formula; symmetry; theory; result
tetragonal Ni₃Pt₄Zn; I4/mmm; r²SCAN; "d ln μ/d ln V of the magnetic moment μ 0.83; B 222 GPa"
rhombohedral Ga₃In₃Sn; R3̄; r²SCAN; "reflectivity for light of wavelength 450 nm 87 %; reflectivity for light of wavelength 550 nm 87 %; reflectivity for light of wavelength 633 nm 86 %; reflectivity for light of wavelength 650 nm 86 %"
trigonal CeF₂O₆P₂; P3̄m1; r2SCAN+rVV10; "O 2p PDOS per atom integrated over occupied states 4.8; O 2p-band center vs. VBM (occupied states) -2.43 eV; F 2p PDOS per atom integrated over occupied states 5.5; F 2p-band center vs. VBM (occupied states) -4.87 eV"
orthorhombic Ag₃MgSr₄; Pmm2; r²SCAN; "elastic stiffness C44 15.9 GPa; elastic stiffness C55 15.1 GPa; elastic stiffness C66 17.5 GPa"
TiGeSe6; C2/m; r2SCAN+rVV10; "G 18.1 GPa; elastic modulus 45.2 GPa; Poisson's ratio σ 0.25; mass per unit volume 5.25 g/cm^3; B 25.3 GPa; universal anisotropy 2.4"
monoclinic Ba₂Cu₂Se₅Zr; C2/m; r2SCAN+rVV10 shifted to the HSE06 gap; "computed offset of the absorption onset above the band gap 0.28 eV; direct absorption onset at α = 10 μm⁻¹ 2.23 eV; direct contribution to the absorption coefficient at 589 nm 5.2 per μm; limiting efficiency of a 0.5-micrometre-thick solar cell based on the direct absorption spectrum 16.6 %"
inverse spinel Fe₂MgO₄; P4₁22; HSE; computed band-gap energy 3.38 eV
tetragonal Fr₂I₄Yb; I4/mmm; r2SCAN shifted to the HSE06 gap + SOC; "ordinary refractive index at 589 nm 1.87; refractive index nc at 589 nm 1.81"